Calculated properties

glassy Si0.72Al0.28O1.262N0.399 | DFT-r2SCAN (remark: a learned potential made the glass) | static k value 6.21
glassy Si0.53Al0.47O0.901N0.576 | DFT-r2SCAN (remark: a learned potential made the glass) | static k value 7.67
glassy 57.1In2O3-31.9SiO2-10.9Ga2O3 (mol%) | DFT-r2SCAN (remark: a learned potential made the glass) | static k value 14.2
glassy 72.4In2O3·27.6ZnO | DFT-r2SCAN (remark: a learned potential made the glass) | static k value 15.1
glassy 77.3SiO2-22.7Al2O3 (mol%) | DFT-r2SCAN (remark: a learned potential made the glass) | static k value 4.78
glassy 36.4La2O3-57.1SiO2-6.4Al2O3 (mol%) | DFT-r2SCAN (remark: a learned potential made the glass) | static k value 14.4
glassy Si0.88Sr0.12O1.231N0.433 | DFT-r2SCAN (remark: a learned potential made the glass) | static k value 6.02
glassy 89.5SiO2·6.6Li2O·3.9B2O3 | DFT-r2SCAN (remark: a learned potential made the glass) | static k value 4.52
glassy Al0.57Si0.43O0.703N0.675 | DFT-r2SCAN (remark: a learned potential made the glass) | static k value 9.00
amorphous Al64La28Nb8 oxide | DFT-r2SCAN (remark: a learned potential made the glass) | static k value 13.6
glassy 38SnO2-30.4ZrO2-22.8ZnO-8.7In2O3 (mol%) | DFT-r2SCAN (remark: a learned potential made the glass) | static k value 18.0
amorphous Si69B24Al7 oxide | DFT-r2SCAN (remark: a learned potential made the glass) | static k value 4.03
amorphous Hf85Si15 oxynitride with 22% N | DFT-r2SCAN (remark: a learned potential made the glass) | static k value 18.8
amorphous Ge35As33Se32 | DFT-r2SCAN (remark: a learned potential made the glass) | static k value 17.2
glassy 71SiO2-21.3Li2O-7.7Y2O3 (mol%) | DFT-r2SCAN (remark: a learned potential made the glass) | static k value 6.93
amorphous Si30Ge12Te58 | DFT-r2SCAN (remark: a learned potential made the glass) | static k value 11.9